Calculated properties

hydroxylated (101) face of α-cristobalite SiO2 with 4.9 OH nm⁻² present as single silanols, band of the Hf-O stretch of OH bonded to Hf (the highest in wavenumber of 3 such; one mode per cell) at the reacting site after the step O-Hf(C5H5)(OH)2* + H2O → O-Hf(OH)3* + CpH (earlier: HfCp(NMe2)3 binds at O-H and loses NMe2 as HNMe2, then H2O replaces the grafted group's NMe2 with OH, releasing HNMe2 (twice)), 1.6 nm² surface cell | rev-vdW-DF2 (remark: the product may have lower forms) | average bond length for the stretching mode: 1.916 Å
p(2×2) buckled-dimer reconstruction of clean Ge(100), band of the C-H stretch of CH3 bonded to N (the lower in wavenumber of 2 such; one mode per cell) at the reacting site after the step SiMe3(NMe2) → SiMe3* + NMe2*, 1.3 nm² surface cell | rev-vdW-DF2 (remark: the product may have lower forms) | average bond length for the stretching mode: 1.115 Å